Computed values

With HSE06, we obtain for Fr2PdBr6 (Fm-3m, No. 225) a formation enthalpy of -1.1 eV atom⁻¹.
Calculations on copper diphosphide (P2_1/c, No. 14) with r²SCAN yield a formation enthalpy of -0.2 eV atom⁻¹. Experiment gives it a formation enthalpy of -29 kcal/mol (298 K).